DFT results

Calculations on Ag2ScO4 (I4_1/a) with LDA (remark: doubtful: the average over energy may be far from the value at the Fermi level itself, and can even change the other way) yield a N(E) within ~0.4 eV of EF of 0.511 states/eV per atom.

With PBEsol, we obtain for HgPb4S3Se2 (I4/mmm) a volume per atom of 26 Å^3/atom.

Calculations on Li2Pd5Sb (I4/mmm) with PBEsol+DMFT yield a maximum PM-phase persistent d-shell moment of 0.018 μ_B, an instantaneous d-shell moment (maximum over sites) of 0.650 μ_B and a mass enhancement m*/m of 1.023.

With HSE06, we obtain for AlCoIrMn (P4/nmm) (remark: doubtful: it includes the strain energy of another functional's geometry) an energy relative to the F-43m ordering of -10.63 meV atom⁻¹.

With PBEsol, we obtain for Ga5NiPdSr (Imm2) a longest center-to-vertex distance in the Ni coordination polyhedron of 2.539 angstrom.

With r2SCAN-L, we obtain for SnMgAs2O8 (C2/m) (remark: doubtful) a hole eff. mass (directional harmonic avg.) of 2.060 m₀.

Calculations on C8H6CrS4 (P-1) with r2SCAN (remark: doubtful: it includes the strain energy of another functional's geometry) yield an enthalpy of formation of 0.2 eV per atom.

Calculations on In2YNaBr6 (R3) with r2SCAN (remark: without LO-TO splitting) yield a top zone-centre optical mode of 188 cm^-1.